Formula, Space group, Case, Method, Formation energy [eV per atom], experiment
B1 lanthanum monotelluride, -, -, DFT-PBEsol, -1.6, "formation enthalpy -279.2 kJ/mol (298 K, Knudsen effusion mass spectrometry)"
Ba7ScTa16O48, "Cm, monoclinic", -, B3LYP, -3.3, -
NaBaNdWO6, F-43m, -, DFT-r2SCAN, -2.8, -
Sr23CuSn4O32, "P2/m, monoclinic", -, r2SCANh, -2.7, -
Li4Ni3Sn5O16, "P1, triclinic", -, r2SCAN+U, -1.8, -
CaCd8Zn7Te12Se4, "P1, triclinic", -, HSEsol, -0.7, -
CuPt(CN)4, "Cmcm, orthorhombic", -, r2SCAN+rVV10, 0.3, -
LaPd3Si2, C2/m, -, DFT-r2SCAN, -0.9, -
Y8Sc7InO24, "P-1, triclinic", -, r2SCAN0, -3.8, -
TaNbSe, P4/nmm, -, vdW-DF-cx, -0.5, -
InSiTe3, "P-31m, trigonal", -, r2SCAN+rVV10, -0.3, -
BiIn8Ga16Al7O48, "C2, monoclinic", -, HSEsol, -2.1, -
Y16SnC7S8, "P-1, triclinic", -, DFT-HSE06, -1.4, -
CdInSbTe, Pmn21, -, DFT-r2SCAN, -0.4, -
Tl2ZrTe3, P21/m, -, r2SCAN+rVV10, -0.7, -
KPrMo2O8, "C2/c, monoclinic", -, DFT-r2SCAN, -2.6, -
GaV3O8, "Cm, monoclinic", -, DFT-HSE06, -2.4, -
Ag16MgCd7Si8S32, "Cm, monoclinic", -, r2SCANh, -0.6, -
MnZr(BO3)2, "R-3, rhombohedral", -, r2SCAN+U, -2.9, -
ThCoBN, "P4/nmm, tetragonal", no spin, DFT-r2SCAN, -1.1, -
In2VO5, "Pnma, orthorhombic", -, DFT-HSE06, -2.0, -
SrMg4Ag, "Cmcm, orthorhombic", -, DFT-r2SCAN, -0.1, -
Pd5B, "P21/c, monoclinic", -, DFT-r2SCAN, -0.2, -
ErAuGe, "P63mc, hexagonal", -, DFT-r2SCAN, -0.9, -